Calculated properties

- an O vacancy with added 2 F near the interface of amorphous HfO2 on amorphous SiO2 (model 2), 1.0 Å into the amorphous HfO2 from interface 1: HSE06 (remark: one site in one model; not checked against measurements) binding energy (positive if bound) relative to 2 separate atoms of interstitial F 6.0 Å into the amorphous HfO2, Fermi level at the CBM of amorphous HfO2 -0.81 eV